DFT results

crystal; space group; method; result
ZnMnTeO6; P-31c, trigonal; r2SCAN+U shifted to the HSE06 gap; "n(E ⊥ c) at 589 nm 2.31; RI at 589 nm (along c) 2.12"
Ca2GdBiO6; R3; r2SCAN shifted to the HSE06 gap; "n(E ⊥ c) at 589 nm 2.08; RI at 589 nm (along c) 2.04"
Sr2Cr3O8; P-1, triclinic; r2SCAN+U shifted to the HSE06 gap; "refractive index (589 nm, 15° from c) 2.13; real part of the refractive index at 589 nm with the electric field 37° off the a axis 2.54; refractive index n at 43° from [010] (λ = 589 nm) 3.19"
Tl2Ni3PtSe6; P-3m1, trigonal; r2SCAN shifted to the HSE06 gap; "n(E ⊥ c) at 589 nm 5.07; RI at 589 nm (along c) 4.38"
Ba2Fe2O5; P4/mmm, tetragonal; r2SCAN+U shifted to the HSE06 gap; "n(E ⊥ c) at 589 nm 2.30; RI at 589 nm (along c) 2.16"
AuSiP; R3m, rhombohedral; r2SCAN shifted to the HSE06 gap; "n(E ⊥ c) at 589 nm 3.94; RI at 589 nm (along c) 3.97"
C14H10Br2CuN4; P2_1/c, monoclinic; r2SCAN+rVV10 shifted to the HSE06 gap; "real part of the refractive index at 589 nm with the electric field 19° off the a axis 1.81; refractive index (589 nm, 15° from c) 2.11; refractive index along the b axis at 589 nm 2.17"
CsGdCdTe3; Cmcm, orthorhombic; r2SCAN+rVV10 shifted to the HSE06 gap; "refractive index along the a axis at 589 nm 2.87; refractive index along the b axis at 589 nm 2.63; RI at 589 nm (along c) 2.87"
CaBiO3; P2_1/c, monoclinic; r2SCAN shifted to the HSE06 gap; "refractive index along c* at a wavelength of 589 nm 2.89; refractive index along the a axis at 589 nm 3.06; refractive index along the b axis at 589 nm 3.15"
Li4RhSbO6; C2, monoclinic; r2SCAN shifted to the HSE06 gap; "refractive index along c* at a wavelength of 589 nm 1.94; refractive index along the b axis at 589 nm 2.06; refractive index along the a axis at 589 nm 2.06"
Ge7F16; Cc, monoclinic; r2SCAN+rVV10 shifted to the HSE06 gap; "refractive index along the b axis at 589 nm 1.69; real part of the refractive index at 589 nm with the electric field 17° off the a axis 1.72; refractive index (589 nm, 17° from c) 1.74"
Li4Y3NpSe8; R-3m, rhombohedral; r2SCAN shifted to the HSE06 gap; "n(E ⊥ c) at 589 nm 2.80; RI at 589 nm (along c) 2.53"
Ga4SnS7; Pmn21; r2SCAN shifted to the HSE06 gap; "refractive index along the a axis at 589 nm 2.49; refractive index along the b axis at 589 nm 2.46; RI at 589 nm (along c) 2.51"
RbOsCl2F6; Pmmn, orthorhombic; r2SCAN+rVV10 shifted to the HSE06 gap; "refractive index along the a axis at 589 nm 1.56; refractive index along the b axis at 589 nm 1.68; RI at 589 nm (along c) 1.54"
Na4Se3S; P3m1, trigonal; r2SCAN shifted to the HSE06 gap; "n(E ⊥ c) at 589 nm 1.95; RI at 589 nm (along c) 2.81"
La3PdGa5O14; P321, trigonal; r2SCAN shifted to the HSE06 gap; "n(E ⊥ c) at 589 nm 2.02; RI at 589 nm (along c) 2.08"
TeSe2; R-3m, rhombohedral; r2SCAN+rVV10 shifted to the HSE06 gap; "n(E ⊥ c) at 589 nm 5.32; RI at 589 nm (along c) 5.73"
LuGeO3Cl; C2/m, monoclinic; r2SCAN shifted to the HSE06 gap; "real part of the refractive index at 589 nm with the electric field 4° off the a axis 1.91; n (λ = 589 nm, E nearly ⊥ ab) 1.92; refractive index along the b axis at 589 nm 1.94"
Zn2SiTe4; I-42m, tetragonal; r2SCAN+rVV10 shifted to the HSE06 gap; "n(E ⊥ c) at 589 nm 3.21; RI at 589 nm (along c) 3.23"
SrEu2V2O8; R-3m, rhombohedral; r2SCAN shifted to the HSE06 gap; "n(E ⊥ c) at 589 nm 2.67; RI at 589 nm (along c) 3.55"
RbMg4Bi2Sb; P4/mmm, tetragonal; r2SCAN shifted to the HSE06 gap+SOC; "n(E ⊥ c) at 589 nm 3.91; RI at 589 nm (along c) 4.05"
Na2Cr2PuS6; C2/m, monoclinic; r2SCAN shifted to the HSE06 gap; "refractive index along c* at a wavelength of 589 nm 2.39; refractive index along the a axis at 589 nm 2.95; refractive index along the b axis at 589 nm 2.98"
RbBrCl6; C2/m, monoclinic; r2SCAN+rVV10 shifted to the HSE06 gap; "refractive index along the b axis at 589 nm 1.92; RI at 589 nm (along c) 1.94; index of refraction for 589 nm light polarized perpendicular to the bc-plane 2.30"
TlInAl2Cl8; R-3, rhombohedral; r2SCAN+rVV10 shifted to the HSE06 gap; "n(E ⊥ c) at 589 nm 1.83; RI at 589 nm (along c) 1.85"